DFT results

## orthorhombic SrCo₅P₃ in No. 63
r²SCAN results
magnetic moment: 0.00 μB per atom

## cubic LaAcRh₄ in No. 216
r²SCAN results
formation energy: -0.66 eV per atom

## orthorhombic La₃Ni₂Sn₇ in No. 65
r²SCAN results
mean Bader basin volume (La): 23.7 Å³
mean Bader basin volume (Ni): 16.8 Å³
mean Bader basin volume (Sn): 27.8 Å³

## tetragonal KInGe in No. 129
r²SCAN results
colour CIELAB (L*): 76
colour CIELAB (a*): -1
colour CIELAB (b*): 8
colour CIELAB (C*): 8

## orthorhombic Ba₆Mn₅O₁₆ in No. 64
r2SCAN+U shifted to the HSE06 gap results
onset of direct absorption at 1 per μm: 3.74 eV
calculated onset above band gap: 0.03 eV
onset of direct absorption at 10 per μm: 4.08 eV
direct absorption at 589 nm: 0.00 per μm
efficiency of an ideal solar cell 0.5 μm thick by direct absorption: 0.5 %

## orthorhombic La₂Rh₂PtSi₃ in No. 38
r²SCAN results
unscreened plasma energy of free electrons: 3.23 eV
least unscreened plasma energy over polarisations: 2.87 eV
lowest plasmon: 15.19 eV
sunlight absorbed by an opaque piece: 47 %
daylight through a 10 nm film: 34 %
width of hyperbolic range: 0.00 eV

## cubic Sc₆Mg₂CO in No. 225
r²SCAN results
absorption of a small sphere in water (400 to 700 nm): 16 μm²/μm³
absorption of a small sphere in water (700 to 1350 nm): 5.6 μm²/μm³

## TiW2 in P-3m1
r²SCAN results
colour CIELAB (L*): 78
colour CIELAB (a*): 1
colour CIELAB (b*): 2
colour CIELAB (C*): 2

## Mg2Ir5ZnSi2 in P4/mbm
r²SCAN results
nearest neighbours (Ir–Si): 2.33 Å
nearest neighbours (Ir–Zn): 2.61 Å
nearest neighbours (Mg–Si): 2.68 Å

## orthorhombic TlLuMnSe₃ in No. 63
r2SCAN+rVV10 shifted to the HSE06 gap results
refractive index at long wavelengths: 2.68
electronic permittivity: 7.20
refractive index at 589 nm: 2.95
birefringence at long wavelengths: 0.092
birefringence at 589 nm: 0.158
onset of direct absorption at 1 per μm: 2.65 eV

## orthorhombic CaAgGa₂ in No. 62
r²SCAN results
elastic constant (C44): 46.5 GPa
elastic constant (C55): 37.6 GPa
elastic constant (C66): 46.6 GPa

## Rb2TlS2 in Cmc21
r2SCAN+rVV10 results
formation energy: -0.94 eV per atom

## rhombohedral Tb₇RhBr₁₂ in No. 148
r2SCAN+rVV10 results
mean Bader charge (Tb): 1.70 e
mean Bader charge (Rh): -2.96 e
mean Bader charge (Br): -0.74 e

## La2Mg16Sn in R3m
r²SCAN results
mean Bader charge (La): 1.14 e
mean Bader charge (Sn): -2.31 e

## tetragonal LaCu₆P₂ in No. 123
r²SCAN results
interband ε2 (0.5 eV): 26
interband ε2 (0.75 eV): 29
interband ε2 (1 eV): 26
interband ε2 (1.25 eV): 17
interband ε2 (1.5 eV): 18
interband ε2 (2 eV): 14

## orthorhombic Ba₂BiScO₅ in No. 36
r²SCAN results
electrons per atom (filled shells, Ba 5p): 5.9
band centre from the valence band top (filled shells, Ba 5p): -11.16 eV
electrons per atom (filled shells, Bi 6s): 1.7
band centre from the valence band top (filled shells, Bi 6s): -8.61 eV
electrons per atom (filled shells, Bi 6p): 1.5
band centre from the valence band top (filled shells, Bi 6p): -3.55 eV

## monoclinic InZr₅S₈ in No. 12
r²SCAN results
electrons per atom (filled shells, In 5s): 1.8
band centre from the Fermi level (filled shells, In 5s): -4.39 eV
electrons per atom (filled shells, In 5p): 0.8
electrons per atom (filled shells, Zr 4d): 2.9
electrons per atom (filled shells, S 3p): 4.6
band centre from the Fermi level (filled shells, S 3p): -4.28 eV

## trigonal BaScPd₂Ga₂ in No. 164
r²SCAN results
bulk modulus: 68 GPa

## monoclinic CaAg₃Au₂ in No. 12
r²SCAN results
formation energy: -0.32 eV per atom

## BiInSeS2 in P21/m
r2SCAN+rVV10 results
electron effective mass: 0.32 electron masses

## orthorhombic Rb₂ZnGe₂O₆ in No. 20
r²SCAN results
distance to the next valence band: 0.00 eV

## tetragonal SrUP₂S₈ in No. 135
r2SCAN+rVV10 results
nearest neighbours (P–S): 2.00 Å
nearest neighbours (U–S): 2.76 Å
nearest neighbours (Sr–S): 3.08 Å

## hexagonal Ta₄GaSiC₂ in No. 187
r²SCAN results
permittivity at 633 nm (ε1): -0.41
permittivity at 633 nm (ε2): 22

## monoclinic In₆Ga₅Sn in No. 12
r²SCAN results
colour CIELAB (L*): 94
colour CIELAB (a*): 0.00
colour CIELAB (b*): 0.00
colour CIELAB (C*): 1